With HSE06, we obtain for CrZrCN in R3m, #160 (remark: not the ground state) an elastic constant C13 of 106.1 GPa, an elastic constant C33 of 405.2 GPa, an elastic constant C44 of 176.7 GPa, a largest spin moment on one atom of 2.695 μB, a Poisson's ratio (Hill average) of 0.188 and a longitudinal speed of sound in a polycrystal of 8.542 km/s.
With GGA-PBEsol, we obtain for RuPtAl2 in P4/mmm, #123 an elastic constant C13 of 154.1 GPa, an elastic constant C33 of 328.3 GPa, an elastic constant C44 of 121.7 GPa, a Poisson's ratio (Hill average) of 0.272, a longitudinal speed of sound in a polycrystal of 5.909 km/s and a transverse speed of sound in a polycrystal of 3.309 km/s.
Calculations on Sr2Ag2CoO2S2 in I4/mmm with GGA-PBEsol yield an elastic constant C13 of 63.04 GPa, an elastic constant C33 of 78.97 GPa, an elastic constant C44 of 37.39 GPa, a largest spin moment on one atom of 1.914 μB, a Poisson's ratio (Hill average) of 0.308 and a longitudinal speed of sound in a polycrystal of 4.638 km/s.
Calculations on Lu2OSeF2 in R-3m, #166 with GGA-PBEsol yield an elastic constant C13 of 67.71 GPa, an elastic constant C33 of 206.9 GPa, an elastic constant C44 of 63.60 GPa, a Poisson's ratio (Hill average) of 0.294, a longitudinal speed of sound in a polycrystal of 4.676 km/s and a transverse speed of sound in a polycrystal of 2.526 km/s.
Calculations on In5GaP6 in P-4m2, #115 with GGA-PBEsol yield an elastic constant C13 of 54.21 GPa, an elastic constant C33 of 100.2 GPa, an elastic constant C44 of 45.38 GPa, a Poisson's ratio (Hill average) of 0.286, a Vickers hardness (empirical estimate) of 5.211 GPa and a longitudinal speed of sound in a polycrystal of 4.955 km/s.
With GGA-PBEsol, we obtain for MgPtCu2 in P4/mmm, #123 an elastic constant C13 of 123.9 GPa, an elastic constant C33 of 207.4 GPa, an elastic constant C44 of 99.24 GPa, a Drude plasma energy (mean over directions) of 5.888 eV, a Drude plasma energy (in the basal plane) of 6.299 eV and a Drude plasma energy (along c) of 4.966 eV.
Calculations on Co3CuAl2 in P4mm, #99 with GGA-PBEsol yield an elastic constant C13 of 162.4 GPa, an elastic constant C33 of 219.7 GPa, an elastic constant C44 of 148.6 GPa, a largest spin moment on one atom of 1.393 μB, a Poisson's ratio (Hill average) of 0.294 and a longitudinal speed of sound in a polycrystal of 6.481 km/s.
With GGA-PBEsol, we obtain for BaPtSn2 in R-3m an elastic constant C13 of 40.49 GPa, an elastic constant C33 of 63.26 GPa, an elastic constant C44 of 36.56 GPa, a Drude plasma energy (mean over directions) of 4.231 eV, a Drude plasma energy (in the basal plane) of 4.693 eV and a Drude plasma energy (along c) of 3.107 eV.
Calculations on MoPt2Cu in P4/mmm, #123 with HSE06 yield an elastic constant C13 of 180.0 GPa, an elastic constant C33 of 312.0 GPa, an elastic constant C44 of 134.2 GPa, a Poisson's ratio (Hill average) of 0.288, a longitudinal speed of sound in a polycrystal of 4.944 km/s and a transverse speed of sound in a polycrystal of 2.699 km/s.
Calculations on MgSc2Zr in P4mm, #99 with GGA-PBEsol yield an elastic constant C13 of 49.63 GPa, an elastic constant C33 of 82.60 GPa, an elastic constant C44 of 52.16 GPa, a Drude plasma energy (mean over directions) of 2.822 eV, a Drude plasma energy (in the basal plane) of 3.162 eV and a Drude plasma energy (along c) of 1.975 eV.
With rVV10, we obtain for TaVMoS6 in P3m1, #156 an elastic constant C13 of 13.06 GPa, an elastic constant C33 of 52.79 GPa, an elastic constant C44 of 12.24 GPa, a largest spin moment on one atom of 0.810 μB and a Poisson's ratio (Hill average) of 0.259.
Calculations on B2NP in P3m1, #156 with GFN1-xTB (tight binding) yield an elastic constant C13 of 80.05 GPa, an elastic constant C33 of 621.3 GPa, an elastic constant C44 of 149.1 GPa, a Poisson's ratio (Hill average) of 0.184, a Vickers hardness (empirical estimate) of 26.32 GPa and a longitudinal speed of sound in a polycrystal of 12.08 km/s.
With HSE06, we obtain for RuIr2Ag in P3m1 an elastic constant C13 of 144.7 GPa, an elastic constant C33 of 389.9 GPa, an elastic constant C44 of 50.53 GPa, a Poisson's ratio (Hill average) of 0.337, a longitudinal speed of sound in a polycrystal of 4.740 km/s and a transverse speed of sound in a polycrystal of 2.351 km/s.
With rVV10, we obtain for Li2RuCl6 in R-3, #148 an elastic constant C13 of 9.79 GPa, an elastic constant C33 of 31.11 GPa, an elastic constant C44 of 6.94 GPa, a largest spin moment on one atom of 1.340 μB and a Poisson's ratio (Hill average) of 0.276.
Calculations on VMn2 in I4/mmm, #139 with HSE06 yield an elastic constant C13 of 135.2 GPa, an elastic constant C33 of 541.9 GPa, an elastic constant C44 of 134.8 GPa, a Poisson's ratio (Hill average) of 0.252, a longitudinal speed of sound in a polycrystal of 7.662 km/s and a transverse speed of sound in a polycrystal of 4.410 km/s.
Calculations on Sr3PbSe4 in P4/mmm with GGA-PBEsol yield an elastic constant C13 of 14.58 GPa, an elastic constant C33 of 111.4 GPa, an elastic constant C44 of 18.05 GPa, a Poisson's ratio (Hill average) of 0.252, a longitudinal speed of sound in a polycrystal of 3.911 km/s and a transverse speed of sound in a polycrystal of 2.252 km/s.
Calculations on Ca2CN2O in R-3m, #166 with GGA-PBEsol yield an elastic constant C13 of 61.28 GPa, an elastic constant C33 of 222.1 GPa, an elastic constant C44 of 8.74 GPa and a Poisson's ratio (Hill average) of 0.376.
With GGA-PBEsol, we obtain for Ti3Au in P4/mmm, #123 an elastic constant C13 of 128.4 GPa, an elastic constant C33 of 154.7 GPa, an elastic constant C44 of 91.99 GPa, a Poisson's ratio (Hill average) of 0.341, a longitudinal speed of sound in a polycrystal of 4.841 km/s and a transverse speed of sound in a polycrystal of 2.377 km/s.
With GGA-PBEsol, we obtain for KAlGeO4 in I-4, #82 an elastic constant C13 of 36.97 GPa, an elastic constant C33 of 63.79 GPa, an elastic constant C44 of 14.83 GPa, a Poisson's ratio (Hill average) of 0.319, a longitudinal speed of sound in a polycrystal of 5.155 km/s and a transverse speed of sound in a polycrystal of 2.657 km/s.
With GGA-PBEsol, we obtain for Cd3Zn4S7 in R3m, #160 an elastic constant C13 of 46.62 GPa, an elastic constant C33 of 127.9 GPa, an elastic constant C44 of 20.70 GPa, a Poisson's ratio (Hill average) of 0.340, a longitudinal speed of sound in a polycrystal of 4.732 km/s and a transverse speed of sound in a polycrystal of 2.328 km/s.
Calculations on LiCNS in R3m, #160 with GGA-PBEsol yield an elastic constant C13 of 10.64 GPa, an elastic constant C33 of 62.16 GPa, an elastic constant C44 of 3.48 GPa, a Poisson's ratio (Hill average) of 0.357, a longitudinal speed of sound in a polycrystal of 4.114 km/s and a transverse speed of sound in a polycrystal of 1.937 km/s.
Calculations on MnSiAl in P42/mmc with GGA-PBEsol yield an elastic constant C13 of 79.88 GPa, an elastic constant C33 of 390.9 GPa, an elastic constant C44 of 76.35 GPa, a largest spin moment on one atom of 1.016 μB, a Poisson's ratio (Hill average) of 0.256 and a longitudinal speed of sound in a polycrystal of 7.774 km/s.
With GGA-PBEsol, we obtain for FeRu3Al4 in P4/mmm an elastic constant C13 of 153.7 GPa, an elastic constant C33 of 321.9 GPa, an elastic constant C44 of 135.4 GPa, a largest spin moment on one atom of 0.936 μB, a Poisson's ratio (Hill average) of 0.266 and a longitudinal speed of sound in a polycrystal of 6.792 km/s.
Calculations on TaGeAs in I4mm, #107 with GGA-PBEsol yield an elastic constant C13 of 78.44 GPa, an elastic constant C33 of 312.6 GPa, an elastic constant C44 of 110.5 GPa, a Poisson's ratio (Hill average) of 0.216, a longitudinal speed of sound in a polycrystal of 5.183 km/s and a transverse speed of sound in a polycrystal of 3.120 km/s.